DFT results

Formula & Symmetry & Method & Result \\
\hline
tetragonal Sr4Sb4I3 & #139 & r²SCAN, from the optical spectrum & Drude plasma energy ħω_p 4.80 eV \\
trigonal AsSeI & #156 & an independent-particle absorption spectrum (r²SCAN+rVV10, shifted to HSE06's gap) & theoretical maximum solar cell efficiency for a film 100 nm thick 26.1 %; 589 nm birefringence 1.262; 589 nm refractive index 4.87; calculated absorption onset offset E_onset − Eg 0.03 eV \\
rhombohedral LiLuTe2 & #166 & r²SCAN+rVV10 & crystallographic density Dx 6.63 g/cc; E_compound − E_competing phases 7 meV per atom; atomisation energy per atom 4.25 eV/atom \\
monoclinic Ba2P7I & #11 & r²SCAN+rVV10 & crystallographic density Dx 3.87 g/cc; E_compound − E_competing phases -34 meV per atom; atomisation energy per atom 3.95 eV/atom \\